Calculations on wurtzite GaN with Sr on 12.5% of the cation sites and Ge on 12.5% of the cation sites (stress-free, one quasi-random Ga36Sr6Ge6N48 cell) with LDA (remark: not checked against measurements) yield a longitudinal sound speed along c at open circuit of 7.16 km/s.
Calculations on wurtzite AlN with Sc on 25% of the cation sites ((0001) film at -3% biaxial strain, one quasi-random Al36Sc12N48 cell) with LDA (remark: not checked against measurements) yield a longitudinal sound speed along c at open circuit of 9.80 km/s.